DFT results

Within DFT-r2SCAN, tetragonal Ba3LaZn4 in P4/mmm, No. 123 is found to have an energy of formation of -0.20 eV/atom.
tetragonal MnFe in P4/nmm, No. 129 was studied in BEEF-vdW, where its energy of formation equals 0.08 eV/atom.